Computed values

Crystal & Space group & System & Theory & Remark & Result \\
\hline
Mg-Pd-Ga compound MgPdGa & P2$_{1}$/c, No. 14 & - & rev-vdW-DF2 & - & density of states within about 0.4 eV of the Fermi energy 0.288 states/eV per atom \\
Ag3InGa2Se6 & C2/m & +4.5% uniaxial strain along [100] & DFT-PBEsol & - & density of states within about 0.4 eV of the Fermi energy 0.308 states/eV per atom; E$_{strain}$ 6.964 meV atom⁻¹; longitudinal stress in uniaxial tension (+) or compression (−) 2.382 GPa \\
Cd3Zn2Se4Te & R3m & - & Stillinger-Weber (force field) & without LO-TO splitting & top zone-centre optical mode 312 cm⁻¹ \\
Co2NiPd & P21/m & - & HSE12s & doubtful: the run may have ended in a false, metastable or unconverged electronic or spin state & density of states within about 0.2 eV of the Fermi energy 0.257 states/eV per atom; electron spin polarization in an energy window around E$_{F}$ -25.79 %; maximum site-projected spin moment 2.303 Bohr magnetons \\
Ca-Co-Pd-Zn compound Ca$_{2}$CoPdZn & Imm2, No. 44 & at the lattice parameters of Ca$_{2}$IrPdZn & DFT-PBEsol & - & density of states within about 0.2 eV of the Fermi energy 0.663 states/eV per atom; electron spin polarization in an energy window around E$_{F}$ -25.57 %; maximum site-projected spin moment 0.356 Bohr magnetons \\
calcium magnesium copper phosphide (Ca$_{3}$Mg$_{2}$Cu$_{2}$P$_{4}$) & P-3m1, No. 164 & - & DFT-HSE06 & - & computed bandgap 1.02 eV \\
Ta5Au7 & C2/m & - & MACE-MPA-0 (machine-learned potential) & - & lowest zone-center optical phonon frequency (negative if imaginary) 46.27 cm⁻¹ \\
W2Mo2CrC5 & Amm2 & -4.5% biaxial strain in the (001) plane, other dimensions held & DFT-PBEsol & - & computed bandgap 0.00 eV \\
In2GaAlO6 & Cm & - & DFT-PBEsol & - & lowest zone-center optical phonon frequency (negative if imaginary) 68.97 cm⁻¹; mean clamped-ion dielectric constant 4.387; n$_{avg}$ (long-wavelength limit, mean over directions) 2.094 \\
Ga$_{4}$NP$_{3}$ & P3m1, No. 156 & - & DFT-HSE06 & doubtful: it includes the strain energy of another functional's geometry & enthalpy of formation -0.32 eV/atom \\
NbW3Se6Te2 & P-6m2 & - & r2SCAN+D3(BJ) & - & unit-cell parameter a 3.354 Å; c-axis lattice parameter 27.00 Å; theoretical density 8.670 g/cm3; ⟨d$_{NN}$⟩ 2.601 Å; shortest bond length from Se to its first coordination sphere 2.541 Å; distance from Se to its farthest first-shell neighbor 2.542 Å \\
Ti-Co-Cu compound Ti$_{4}$CoCu$_{3}$ & I4mm, No. 107 & biaxially strained by -0.8% in the (001) plane & SevenNet-l3i5 (machine-learned potential) & - & E$_{strain}$ 0.846 meV atom⁻¹; mean biaxial stress (tension positive) -1.168 GPa \\